Within HSE06+SOC, electrons in Ag2SiSe3 in Cmc21 is found to have a thermopower S with 1e+18 carriers/cm³ at 600 K of -361 uV/K, a thermopower S with 1e+19 carriers/cm³ at 600 K of -177 uV/K and a thermopower S with 1e+20 carriers/cm³ at 600 K of -56 uV/K. Holes in ordered In0.5Ga1.5O3 in Cm was studied in r2SCAN+SOC, where its thermopower S with 1e+18 carriers/cm³ at 600 K equals 772 uV/K, its thermopower S with 1e+19 carriers/cm³ at 600 K equals 574 uV/K, its thermopower S with 1e+20 carriers/cm³ at 600 K equals 375 uV/K and its thermopower S with 1e+21 carriers/cm³ at 600 K equals 180 uV/K. Within HSE06, holes in NdBi2O4I in P4/mmm is found to have a thermopower S with 1e+18 carriers/cm³ at 600 K of 680 uV/K, a thermopower S with 1e+19 carriers/cm³ at 600 K of 481 uV/K, a thermopower S with 1e+20 carriers/cm³ at 600 K of 285 uV/K and a thermopower S with 1e+21 carriers/cm³ at 600 K of 113 uV/K. Electrons in ordered In0.5Al0.5Sb in I-42d was studied in r2SCAN+SOC (remark: The undoped crystal's own electrons and holes change the coefficient by 10 μV/K or more up to 10¹⁸ per cm³ at 900 K, and the second set's often at heavier doping and lower temperature too. Those values hang on the gap, and on giving electrons and holes the same relaxation time. r2SCAN usually makes a gap too narrow. HSE06 gives these bands a gap of 1.15 eV), where its thermopower S with 1e+18 carriers/cm³ at 600 K equals -508 uV/K, its thermopower S with 1e+19 carriers/cm³ at 600 K equals -324 uV/K, its thermopower S with 1e+20 carriers/cm³ at 600 K equals -168 uV/K and its thermopower S with 1e+21 carriers/cm³ at 600 K equals -75 uV/K. Electrons in Na2AuAs in Cmcm was studied in HSE06+SOC, where its thermopower S with 1e+18 carriers/cm³ at 600 K equals -481 uV/K, its thermopower S with 1e+19 carriers/cm³ at 600 K equals -290 uV/K and its thermopower S with 1e+20 carriers/cm³ at 600 K equals -122 uV/K. Within r2SCAN+SOC, electrons in BaTi2O5 in C2/m is found to have a thermopower S with 1e+18 carriers/cm³ at 600 K of -597 uV/K, a thermopower S with 1e+19 carriers/cm³ at 600 K of -399 uV/K, a thermopower S with 1e+20 carriers/cm³ at 600 K of -210 uV/K and a thermopower S with 1e+21 carriers/cm³ at 600 K of -70 uV/K. Holes in BiNbO4 in I41/a was studied in HSE06+SOC, where its thermopower S with 1e+18 carriers/cm³ at 600 K equals 736 uV/K, its thermopower S with 1e+19 carriers/cm³ at 600 K equals 538 uV/K, its thermopower S with 1e+20 carriers/cm³ at 600 K equals 341 uV/K and its thermopower S with 1e+21 carriers/cm³ at 600 K equals 150 uV/K. Electrons in TaNiAs in Pnma was studied in r2SCAN+SOC (remark: The undoped crystal's own electrons and holes change the coefficient by 10 μV/K or more up to 10²⁰ per cm³ at 300 K, up to 10²¹ at 600 K and up to 10²¹ at 900 K, and the second set's often at heavier doping and lower temperature too. Those values, of which some even have their sign reversed, hang on the overlap, and on giving electrons and holes the same relaxation time. r2SCAN can close a real gap. HSE06 gives these bands no gap), where its thermopower S with 1e+18 carriers/cm³ at 600 K equals 22 uV/K, its thermopower S with 1e+19 carriers/cm³ at 600 K equals 20 uV/K, its thermopower S with 1e+20 carriers/cm³ at 600 K equals 9 uV/K and its thermopower S with 1e+21 carriers/cm³ at 600 K equals -66 uV/K. Within r2SCAN+SOC, electrons in BaNb2O3(AsO4)2 in R-3m is found to have a thermopower S with 1e+18 carriers/cm³ at 600 K of -618 uV/K, a thermopower S with 1e+19 carriers/cm³ at 600 K of -420 uV/K, a thermopower S with 1e+20 carriers/cm³ at 600 K of -234 uV/K and a thermopower S with 1e+21 carriers/cm³ at 600 K of -150 uV/K. Electrons in ordered Mg0.125Zn0.875O in Cm was studied in r2SCAN+SOC, where its thermopower S with 1e+18 carriers/cm³ at 600 K equals -395 uV/K, its thermopower S with 1e+19 carriers/cm³ at 600 K equals -206 uV/K and its thermopower S with 1e+20 carriers/cm³ at 600 K equals -69 uV/K. Within r2SCAN+SOC, electrons in Cs2GeSe4 in C2/m is found to have a thermopower S with 1e+18 carriers/cm³ at 600 K of -656 uV/K, a thermopower S with 1e+19 carriers/cm³ at 600 K of -458 uV/K, a thermopower S with 1e+20 carriers/cm³ at 600 K of -260 uV/K and a thermopower S with 1e+21 carriers/cm³ at 600 K of -68 uV/K. Holes in Sb2SeS2 in R-3m was studied in r2SCAN+SOC (remark: The undoped crystal's own electrons and holes change the coefficient by 10 μV/K or more up to 10¹⁸ per cm³ at 600 K and up to 10¹⁹ at 900 K, and the second set's often at heavier doping and lower temperature too. Those values, of which some even have their sign reversed, hang on the gap, and on giving electrons and holes the same relaxation time. r2SCAN usually makes a gap too narrow. HSE06 gives these bands a gap of 0.76 eV), where its thermopower S with 1e+18 carriers/cm³ at 600 K equals 510 uV/K, its thermopower S with 1e+19 carriers/cm³ at 600 K equals 498 uV/K, its thermopower S with 1e+20 carriers/cm³ at 600 K equals 305 uV/K and its thermopower S with 1e+21 carriers/cm³ at 600 K equals 129 uV/K.